{"compound": "interstitial H in amorphous In2O3 (in cells of 150 atoms)", "system": "charge: -1, H–In bonds: 1.78 Å and 1.99 Å, nearest O to H: 2.29 Å", "method": "r2SCAN", "remark": "a learned potential made the glass; this method's wavenumbers just missed their lab check", "highest hydrogen mode frequency, harmonic [1/cm]": 1644, "Bader charge on H [e]": -0.41}
{"compound": "amorphous indium gallium tin oxide (In:Ga:Sn = 1:1:1 in atomic ratio) with interstitial hydrogen", "system": "Ga–H–In bridge in charge state -1, Ga–H 1.58 Å, H–In 1.94 Å, min. H···O separation 2.42 Å", "method": "r2SCAN", "remark": "a learned potential made the glass; this method's wavenumbers just missed their lab check", "highest hydrogen mode frequency, harmonic [1/cm]": 2015, "Bader charge on H [e]": -0.44}